* wurtzite AlN in P63mc, Y on Al's site next to interstitial N, charge +3: r²SCAN (remark: such values missed their lab check; an unsure alignment) initial-state N 1s BE shift vs. pristine bulk (one atom at 3.1 Å from the defect center, lower-valued of 2 distinct environments there) 0.80 eV, N 1s BE shift vs. defect-free bulk in the initial-state approximation (single atom 3.1 Å from the defect centre, higher-valued of 2 environments at this distance) 0.88 eV, N 1s initial-state CLS (binding-energy scale, perfect-crystal reference) of one atom at a distance of 3.6 Å from the defect centre 1.31 eV, N 1s initial-state CLS (binding-energy scale, perfect-crystal reference) of one atom at a distance of 4.8 Å from the defect centre 2.24 eV